Simulation summary

When Ca2MgSbBi (space group Cmc21) is calculated with HSE06, the calculated band gap is 0.80 eV.
When Cu2NiIn (space group P4/nmm) is calculated with r²SCAN, the calculated band gap is 0.00 eV.
We ran HSE06 on TiIr2 (space group Cmmm) and found that its calculated band gap is 0.00 eV.
When the (100) surface of LiAgMoO4 (space group I-4) (12.6 Å thin film) is calculated with r²SCAN, the calculated band gap is 3.17 eV.